Q: What does HSE06 give for tetragonal Pb<sub>4</sub>S<sub>3</sub>Se (P4/mmm)?
A: The computed bandgap is 0.78 eV.

Task: estimate the PBEsol result for cubic MoTa<sub>2</sub>Ti (F-43m) (cell parameters taken from TiV<sub>2</sub>Mo).
Answer: density of electronic states g(E) within roughly 0.2 eV on either side of the Fermi level 1.153 states/eV per atom, avg. Fermi velocity v<sub>F</sub> 5.598 10⁵ m/s, intraband plasma frequency ω<sub>p</sub> (isotropic average) 8.942 eV and directionally averaged resistivity–mean free path product 4.049 10⁻¹⁶ Ω m²

Task: estimate the r2SCAN result for tetragonal BiNbTiV (I4/mmm) (+0.5% (100) biaxial strain).
Answer: density of electronic states g(E) within roughly 0.2 eV on either side of the Fermi level 0.709 states/eV per atom, elastic strain energy 0.612 meV per atom and average in-plane stress (tensile positive) 1.152 GPa

Task: estimate the SevenNet-0 (machine-learned potential) result for trigonal InSbSn (P3m1) (under uniaxial strain of +0.75% in the [0001] direction).
Answer: lowest q = 0 optical phonon frequency ν<sub>opt</sub> (minus sign if imaginary) 61.33 cm-1